First-principles data

SrBaF4 (space group R-3m), neutral Sr vacancy defect, 24-site supercell | PBE | net μ_spin per cell 2 Bohr magnetons | largest single-site spin moment (m_max) 0.202 Bohr magnetons
ScZnSi (space group P-6m2), Ga substituting for Si, 1 in 12 | PBE | a 4.195 angstrom | unit cell dimension c 3.272 angstrom | ⟨d⟩ from the doped site to its 3 NNs 2.439 angstrom | volume change per atom 0.649 %
Nb2N3 (space group P-3m1), (10-10) facet, film thickness 5.2 Å | r2SCAN | surface energy γ 2.05 J/m2
2H-AlN, neutral H interstitial, 48-atom cell, Al-rich growth conditions | MACE-MPA-0 (machine-learned potential) | E_f 2.20 eV
AlIn6 (space group C2/m), (100) facet, film thickness 5.8 Å | LDA (remark: doubtful: it includes the strain energy of another functional's geometry) | surface energy γ 0.52 J/m2
InScN2 (space group P2/m), S incorporated on the N sublattice (site 3 of 4), substituted fraction x = 1/12 | PBEsol | energy of substitution 1.61 eV
CrTi3CN3 (space group Cm) | PET-OMat-S (machine-learned potential) | atomic volume 9.5 Å3/atom
WTaS3Te (space group P3m1), neutral S self-interstitial, 24-site supercell | r2SCAN+rVV10 | electronic DOS in a window of about ±0.4 eV centered on the Fermi energy 0.521 states/eV per atom
PdPtTe4 (space group P21/c), (001) facet, film thickness 9.8 Å | PBEsol | avg. NN distance rNN 2.684 angstrom | film thickness measured between the outermost atomic centers 8.366 angstrom | shortest interatomic distance d_min 2.655 angstrom
GeSb2Te4, sheet | HSE06@PBE (remark: doubtful) | electron affinity (EA) 4.04 eV
Zn3Cd2SeTe4 (space group Cm) | HSE03 | calculated largest energy gap near the Fermi level 1.288 eV | calculated gap between the highest occupied and lowest unoccupied levels 1.288 eV
MoSiC2 (space group P63mc), neutral C-on-Si antisite defect, 32-atom cell, chemical potentials of the pure elements | r2SCAN (remark: doubtful: it includes the strain energy of another functional's geometry) | E_f 4.04 eV